First-principles data

Task: estimate the transition-state theory on r2SCAN+rVV10 result for HfCl4 adsorbed on a full inhibitor layer of FC6H4NH2 (bound by FC6H4NH2 → C6H5NF* + ½ H2; 2.7 per nm²), less one molecule per cell, on bare tungsten(110) (10 Pa gas pressure, 1.48 nm² cell) (remark: not checked against measurements; with estimated vibrations).
Answer: log10 of the equilibrium fractional coverage by the intact molecule, ignoring reactions (250 °C) 0.0

Task: estimate the transition-state theory on r2SCAN+rVV10 result for tricarbonyl(trimethylenemethane)ruthenium adsorbed on a full inhibitor layer of benzaldehyde (bound by benzaldehyde → benzaldehyde*; 2.2 per nm²) on pristine (100) surface of TiN (10 Pa gas pressure, 1.78 nm² cell) (remark: not checked against measurements; with estimated vibrations).
Answer: log10 of the equilibrium fractional coverage by the intact molecule, ignoring reactions (250 °C) -10.4

Task: estimate the transition-state theory on rev-vdW-DF2//r2SCAN+rVV10 result for tricarbonyl(trimethylenemethane)ruthenium adsorbed on a full inhibitor layer of 1,2,4-triazole (bound by triazole → C2H2N3* + ½ H2; 5.4 per nm²) on bare copper(111) (10 Pa gas pressure, 1.48 nm² cell) (remark: not checked against measurements; with estimated vibrations).
Answer: log10 of the equilibrium fractional coverage by the intact molecule, ignoring reactions (250 °C) -10.5

Task: estimate the transition-state theory on optB88-vdW//r2SCAN+rVV10 result for Si(NCO)4 adsorbed on a full inhibitor layer of (dimethylamino)trimethylsilane (bound by SiMe3(NMe2) + H* → SiC3H9* + C2H7N; 2.8 per nm²) on a-SiO2 slab with 4.1 surface OH per nm² (10 Pa gas pressure, 1.45 nm² cell) (remark: not checked against measurements; one patch of a glass that a learned potential made; the slab has a lower form; with estimated vibrations).
Answer: log10 of the equilibrium fractional coverage by the intact molecule, ignoring reactions (250 °C) -5.3

Task: estimate the transition-state theory on HSE06-D3(BJ)//r2SCAN+rVV10 result for (cyclopentadienyl)tris(dimethylamido)hafnium adsorbed on a full inhibitor layer of 1,3-dimethylimidazol-2-ylidene (bound by IMe + H* → C5H9N2*; 0.8 per nm²) on a-HfO2 slab with 6.7 surface OH per nm² (10 Pa gas pressure, 1.19 nm² cell) (remark: not checked against measurements; it binds more strongly between the inhibitors; one patch of a glass that a learned potential made; with estimated vibrations).
Answer: log10 of the equilibrium fractional coverage by the intact molecule, ignoring reactions (250 °C) -6.1